Computed values

Q: What does DFT-PBEsol give for Cu9Au2Al [P-3m1]?
A: The enthalpy of formation is -0.1 eV per atom.

Q: What does DFT-r2SCAN give for AgPt4Cd3 [I4/mmm]?
A: The enthalpy of formation is -0.3 eV per atom.